NbIr₂Co in P4/mmm, iron at the cobalt position (Fe_Co), 1/8 substitution / r²SCAN / lattice constant a: 3.842 Å / c: 3.769 Å / average of the 12 shortest interatomic distances from the doping site: 2.697 Å / relative change in volume per atom: 0.037 %
Ag₂CdPbTe₄ in Fmm2 / GGA-PBEsol / cell volume per atom: 33.6 A^3/atom
BeSb₂ in C2/c, tellurium at the antimony position (Te_Sb) (site 2 of 5), 1/32 substitution / r²SCAN+D3(BJ)-ATM / calculated electronic gap between occupied and empty levels: 0.000 eV
TlCdSbBr₆ (112̄0) in P312, film thickness 10.7 Å / HISS / calculated smallest direct gap: 4.018 eV
In₂Sb₂TeS₅ in Cm / r²SCAN+D3(BJ) / calculated density: 5.030 g/cc / mean nearest-neighbour distance: 2.627 Å / lattice constant a: 19.68 Å / cell length b: 3.873 Å / c: 6.960 Å / angle between the a and c axes of the conventional cell: 108.7 °
CePd₂Si₂, (100)-oriented slab, approximately 8 Å thick, with Ca on the outermost Ce sites / r²SCAN / density of states within about 0.2 eV of the Fermi energy: 0.625 states/eV per atom
inverse perovskite Ti₃InN, rhodium at the indium position (Rh_In), 1/8 substitution / DFT-LDA (remark: doubtful) / net spin magnetisation per cell: 0.050 μ_B / largest atomic spin magnetic moment: 0.002 μ_B
Pd2B in Pnnm, (110) surface, 3.5 Å film / HSE / calculated bandgap energy: 0.00 eV